First-principles data

According to DFT-r2SCAN, tetragonal Mn4Ce4SiGe3 [I4mm] has an electronic DOS in a window of about ±0.4 eV centered on the Fermi energy of 1.756 states/eV per atom.